Computed values

r²SCAN+rVV10 gives orthorhombic Bi₄Sb₂O₉ (Aem2) a frequency of the lowest Γ-point optical mode of -29 cm⁻¹ and a highest zone-centre vibrational frequency including the LO shift of 704 cm⁻¹.
r²SCAN+U gives monoclinic Na₂CuTiO₄ (sodium copper titanium oxide) (C2/m) a frequency of the lowest Γ-point optical mode of 22 cm⁻¹.
r²SCAN gives rhombohedral Mg₄Ni₆Ge₂AsO₁₆ (R3m) a frequency of the lowest Γ-point optical mode of 115 cm⁻¹ and a highest Γ-point phonon frequency without LO–TO splitting of 740 cm⁻¹.
r²SCAN+rVV10 predicts that zavaritskite (BiOF) (P4/nmm) has a frequency of the lowest Γ-point optical mode of 45 cm⁻¹ and a highest zone-centre vibrational frequency including the LO shift of 591 cm⁻¹.
r²SCAN+U predicts that tetragonal FeTaO₄ (iron tantalum oxide) (I4₁md) has a frequency of the lowest Γ-point optical mode of 92 cm⁻¹.
r²SCAN gives monoclinic NiTi₂O₅ (nickel titanium oxide) (C2/c) a frequency of the lowest Γ-point optical mode of 140 cm⁻¹.
r²SCAN+U gives monoclinic MnTiSiO₅ (C2/c) a frequency of the lowest Γ-point optical mode of -66 cm⁻¹.
r²SCAN+rVV10 gives rhombohedral InSbS₃ (R3m) a frequency of the lowest Γ-point optical mode of 50 cm⁻¹, a highest zone-centre vibrational frequency including the LO shift of 295 cm⁻¹ and an average frequency of the IR-active modes of 102 cm⁻¹.
GGA-PBEsol predicts that Tb5YN4 (P-3m1) has a frequency of the lowest Γ-point optical mode of 33 cm⁻¹, a highest Γ-point phonon frequency without LO–TO splitting of 507 cm⁻¹ and a frequency of Y vibrating in phase with its periodic images of 63 cm⁻¹.
r²SCAN+U predicts that MoBO3 (R-3c) has a frequency of the lowest Γ-point optical mode of 224 cm⁻¹.
r²SCAN+rVV10 predicts that orthorhombic K₂NaSbSe₂S₂ (Fmm2) has a frequency of the lowest Γ-point optical mode of 63 cm⁻¹, a highest zone-centre vibrational frequency including the LO shift of 377 cm⁻¹ and an average frequency of the IR-active modes of 109 cm⁻¹.
r²SCAN+U gives orthorhombic Fe₂MoO₆ (iron molybdenum oxide) (Pbcn) a frequency of the lowest Γ-point optical mode of -33 cm⁻¹.
r²SCAN+U gives delafossite CuFeO₂ (R3̄m) a frequency of the lowest Γ-point optical mode of 131 cm⁻¹.
r²SCAN predicts that rhombohedral ScNb₃O₆ (scandium niobium oxide) (R3̄) has a frequency of the lowest Γ-point optical mode of 129 cm⁻¹.
r²SCAN+U predicts that monoclinic Li₂CuTiO₄ (lithium copper titanium oxide) (C2/m) has a frequency of the lowest Γ-point optical mode of 108 cm⁻¹.
r²SCAN+rVV10 predicts that trigonal Hf₃TeS₅ (P31m) has a frequency of the lowest Γ-point optical mode of 58 cm⁻¹, a highest zone-centre vibrational frequency including the LO shift of 322 cm⁻¹, a birefringence in the static limit of 3.67 and a frequency of the softest polar mode of 108 cm⁻¹.